First-principles data

Compound & Symmetry & Case & Functional & Remark & Result \\
\hline
oxidation of the Ge-Ge bond of cluster-model germanium, Ge(OH)$_3$-GeH$_3$, by peracetic acid (PAA) with added HF in water & - & extra explicit H2O: 3, etchant: 1 M and preassociated, oxidation: multistep & LC-ωPBE-D3(BJ)/SMD//B3LYP-D4 & this method missed its lab check; the change with temperature is unreliable; ωB97M-V's barriers for Ge and SiGe are far above those from measured etch rates & decadic logarithm of the Eyring–Polanyi rate per bond in s⁻¹ at 80 °C with the pre-formed etchant complex at 1 mol dm⁻³ -7.0 \\
HfZrO$_4$ & Pc & Y-on-Hf substitution, polar orthorhombic phase, Hf and Zr in alternate (001) planes, charge 0, spin 1/2, about C1 symmetry, nucleus: O with 1 Hf at 2.02 Å, 1 Zr at 2.14 Å and 1 Y at 2.43 Å, 2.36 Å from the atom with the most spin & r2SCAN on HSE06 geometries & a lower, rearranged state exists; the defect's images may have set the spin's place & eQV_zz/h at the ¹⁷O nucleus -5.08 MHz; ∫(ρ↑ − ρ↓) dV over the atom's Voronoi cell 0.326 electrons \\
CH$_2$CF$_2$ adsorbed on the Ir(100) surface & - & - & detailed balance with unit sticking on RPBE//rev-vdW-DF2 & the same calculation in rev-vdW-DF2 missed its lab check on binding energies & log10 k$_{des}$(200 °C) in s⁻¹ 9.2; log10 k$_{des}$(300 °C) in s⁻¹ 10.5; log10 k$_{des}$(400 °C) in s⁻¹ 11.4 \\
Si2N2O & Cmc21 & Sc on Si's site, charge 0, spin 1/2, about C1 symmetry, nucleus: Si with 1 O at 1.61 Å and 3 N at 1.71 to 1.75 Å, 1.75 Å from the atom with the most spin & HSE06 & the isotropic part lacks core polarization & isotropic hyperfine constant a(²⁹Si) 27.1 MHz; ²⁹Si anisotropic HFCC A$_{aniso}$ (A∥ = A$_{iso}$ + 2A_aniso) 0.19 MHz \\
bare W(110) surface & - & surface W atom (bonded to 10 W, and to C of the adsorbate; level with the adsorbate-free surface's top heavy atom) beside reacted COS (split into CO (on W) and S (on W)), areal coverage of 0.88 per square nanometer & PBEsol ΔSCF on r2SCAN+rVV10 geometries & its lab check passed, but had no case like this; other products may be lower & W 4f7/2 core-level binding energy relative to E$_F$ (calibrated against one experimental peak) 31.20 eV; W 4f7/2 BE shift from the substrate signal -0.19 eV \\
amorphous In-Ga-Zn oxide (In:Ga:Zn = 3:2:1) & - & O atom (bonded to 1 In and 2 Ga; 3.50 Å from the defect) at interstitial H (charge -1; as H on metal; nearest metals Ga at 1.7 Å, Zn at 1.7 Å, Ga at 2.4 Å, In at 2.9 Å and In at 2.9 Å) & HSE06 on r2SCAN geometries & such values missed their lab check; a learned potential made the glass; usually not the lowest form at this charge & ¹⁷O C_Q 4.65 MHz \\
splitting of In(OH)$_2$(H$_2$O)-OIn(OH)$_2$(H$_2$O) (In$_2$O$_3$ model cluster) at the In–O bond by H$_2$O$_2$ (its O–O bond remaining unbroken) under aqueous conditions & - & 3 additional explicit water molecules, 1 M etchant, alternative to the lowest pathway found, incoming group binds to the metal first & r2SCAN-D4/SMD//B3LYP-D4 & this method missed its lab check; the metal has fewer neighbors than in many solids, so may react far more easily than its film; the metal may hold too few waters; ωB97M-V's barriers on metals are below measured ones; forms with a further bridge, which can be much lower, were left out & ΔG‡(25 °C, largest rise from reactants or any earlier minimum) 37.9 kJ mol⁻¹ \\
interstitial H near the interface of Hf0.5Zr0.5O2/SiO2 on Si(001) & - & 0.7 Å into the amorphous SiO2 from interface 2, the first interface of SiO2 with Hf0.5Zr0.5O2, bonded to 1 O at charge +1, bonded to 1 Hf + 1 Zr at charge -1 & HSE06 & one site in one model; shallow levels aren't counted; its depth differs with its charge & most stable defect charge state with the Fermi energy at the top of the silicon valence band 1 e; q at E$_F$ = E$_{CBM}$ of Si -1 e \\
a-InZnO (In:Zn = 5:1) & - & O atom (bonded to 3 In; 3.69 Å from the defect) at interstitial H (charge -1; as a hydroxyl; nearest metals In at 2.6 Å, In at 2.8 Å, In at 2.8 Å, In at 2.8 Å and In at 2.8 Å) & HSE06 on r2SCAN geometries & such values missed their lab check; a learned potential made the glass; it may ionize in a larger cell; metals trap two of the electrons, and in HSE06 such forms are almost never as stable as charge +1; includes a lasting rearrangement of the glass; the sign means little, as η is near 1 & ¹⁷O C_Q 4.21 MHz \\
a single Au adatom on Mo(110) under 1.5% of biaxial compression & - & - & RPBE & not checked against measurements & E$_d$ (hopping, easiest direction) 0.168 eV \\
pristine InP(110) & - & surface In atom (bonded to 3 P, and to O of the adsorbate; 0.4 Å below the adsorbate-free surface's top heavy atom) beside intact adsorbed hexafluoroacetylacetone (enol), areal coverage of 0.68 per square nanometer & HSE06 ΔSCF on r2SCAN+rVV10 geometries & its lab check passed, but had no case like this & In 3d5/2 BE shift from the substrate signal -0.21 eV \\
dissociation of adsorbed C$_2$H$_2$ into CHC* and H* on Al-terminated ZrAl$_3$(110) (D0₂₃ structure) & - & - & rev-vdW-DF2 & this method missed its lab check & activation barrier relative to the adsorbed reactant 1.63 eV; apparent activation energy relative to the gas-phase reactant -0.90 eV \\
(10-10)-oriented β-Si$_3$N$_4$ covered by NH$_2$ and NH species at respective areal densities of 4.5 and 4.5 per nm² & - & etch step (*N)2SiF2 + HF(g) → (*N)SiF3 + *NH (HF breaking the Si-N back bond; once the site has reacted with 1 HF), 1.32 nm² slab model & HSE06-D3(BJ)//r2SCAN+rVV10 with a ωB97M-V cluster correction & r2SCAN+rVV10 missed its lab check on barriers & activation energy from the adsorbed state 1.94 eV; transition state energy E$_{TS}$ referenced to the free reactants 1.12 eV; ΔE‡_rev 2.15 eV \\
reaction Al(EtCp)Cl2* → AlCl2* + (EtCp)* on Al-terminated Ni2Al3(10-11) & - & - & optB88-vdW//rev-vdW-DF2 & the same calculation in rev-vdW-DF2 missed its lab check & activation barrier relative to the adsorbed reactant 0.51 eV; apparent activation energy relative to the gas-phase reactant -2.18 eV \\
inward diffusion of N at the Ru(10-11) surface & - & 1.5 N atoms/nm², from its most stable site on the surface to that up to 2.15 Å deep & BEEF-vdW on rescaled rev-vdW-DF2 geometries & the same calculation in rev-vdW-DF2 missed its lab check & overall activation barrier E$_a$ (not ZPE-corrected) 2.13 eV \\
F-covered Si(111) with one adatom bound to each topmost Si & - & etch step (*Si)2SiF2 + Br2(g) → (*Si)SiBrF2 + *SiBr (Br2 breaking the Si-Si back bond; once the site has reacted with 1 F2), 1.15 nm² slab model & RPBE//r2SCAN+rVV10 & not checked against measurements; an adsorbed atom starts beneath the surface & energy of adsorption before reaction (negative = favourable) 0.20 eV \\
amorphous 1:2:1 indium-gallium-zinc oxide & - & O atom (neighbours Ga at 1.83 Å (which has 3 O), Ga at 1.88 Å (4 O), Ga at 2.00 Å (5 O); 2.79 Å from the defect) at an O vacancy (charge +1; the missing O was bonded to 3 Ga; nearest metals Ga at 1.8 Å, Ga at 1.9 Å, Ga at 2.2 Å, Zn at 2.8 Å and Ga at 3.5 Å) & HSE06 on r2SCAN geometries & not checked against measurements; a learned potential made the glass; this form is never the stable one in HSE06 & ¹⁷O isotropic hfcc -52.6 MHz; ¹⁷O hyperfine tensor eigenvalue closest to zero -40.6 MHz; principal ¹⁷O HFCC (middle in magnitude) -41.2 MHz; ¹⁷O hyperfine principal value (largest in magnitude) -76.0 MHz \\
hexagonal La$_2$O$_3$ & - & C-on-O substitution, total spin moment of 1 μB in the +1 charge state and 2 μB in the 0 charge state, with a metastable structure in the 0 charge state & HISS & one charge is never the lowest (negative U); such values missed their lab check & relaxation energy in charge state +1, from the equilibrium geometry of charge state 0 1.23 eV; S (q = +1, from the q = 0 geometry) 50; effective phonon energy ħΩ in charge state +1, along the +1/0 configuration coordinate 20 meV; effective phonon energy ħΩ in charge state 0, along the +1/0 configuration coordinate 21 meV \\
AlI3 adsorbed on Al/Ni-terminated NiAl(110) precovered with 2.4 acac per nm² & - & 1.64 nm² cell, acac: acetylacetonate & rev-vdW-DF2 & it may split as it lands & net adsorbate charge (Bader partitioning of the electron density) -0.16 e; ΔΦ$_{ads}$ 0.24 eV; highest harmonic vibrational frequency of the adsorbate 348 cm-1 \\
cubic Y$_2$O$_3$ & Ia-3 & N-on-O substitution neighboring a missing Y atom, charge -3, spin 1/2, on the Y site with 6 O at a mean 2.28 Å, about C1 symmetry, nucleus: Y with 1 N at 2.22 Å and 5 O at 2.27 to 2.36 Å, 2.22 Å from the atom with the most spin & PBEsol on HSE06 geometries & - & ∫(ρ↑ − ρ↓) dV over the atom's Voronoi cell 0.007 electrons \\
monoclinic Ga$_2$O$_3$ & - & F-on-O substitution neighboring a Zn-on-Ga substitution, charge +1, spin 1/2, on the Ga site with 4 O at a mean 1.84 Å and the O site with 3 Ga at a mean 1.91 Å, about C1 symmetry, nucleus: Ga with 4 O at 1.82 to 1.90 Å, 1.9 Å from the atom with the most spin & HSE06 & the isotropic part lacks core polarization & ⁶⁹Ga A-tensor eigenvalue of least magnitude -59.1 MHz; intermediate-magnitude principal value of the ⁶⁹Ga hyperfine tensor -60.5 MHz; ⁶⁹Ga principal hyperfine coupling constant (largest in magnitude) -62.7 MHz \\
wurtzite ZnO & P63mc & Re on Zn's site, charge +3, spin 1, about C3v symmetry, nucleus: O with 3 Zn at 1.98 to 1.99 Å and 1 Re at 2.10 Å, 2.1 Å from the atom with the most spin & PBEsol on HSE06 geometries & - & ¹⁷O hyperfine coupling (A$_{xx}$ + A$_{yy}$ + A$_{zz}$)/3 1.20 MHz; ¹⁷O anisotropic hfi parameter (A∥ − a)/2 1.40 MHz; eQV_zz/h at the ¹⁷O nucleus -0.81 MHz; ∫(ρ↑ − ρ↓) dV over the atom's Voronoi cell 0.042 electrons \\
aqueous-phase acidic Si–Br hydrolysis with H$_3$O⁺ in a Si(SiH$_3$)$_3$–Br cluster representing silicon after halogen etching & - & extra explicit waters: 4, etchant: 1 M, mechanism: associative & PBE0-D3(BJ)/SMD//B3LYP-D4 & this method missed its lab check; in ωB97M-V/SMD it lies below a neighboring minimum, so is no barrier from that side; probably too high, as the hydronium must stay beside the bond & relative Gibbs energy of TS2 (Si-Br cleavage and H transfer, 25 °C, separated reactants = 0) 42.5 kJ mol⁻¹ \\
O vacancy near the Si$_4$O$_5$N$_2$-on-Si(001) interface after F addition to the defect & - & within non-crystalline Si$_4$O$_5$N$_2$, 1.5 Å from interface no. 1 & TASK & one site in one model; one charge is only metastable; the passivant doesn't stay bonded at the defect; its rebonding leaves an atom further out short of a bond; the same calculation in HSE06 missed its lab check & ε(+1/0) − E$_{VBM}$, Si 1.18 eV \\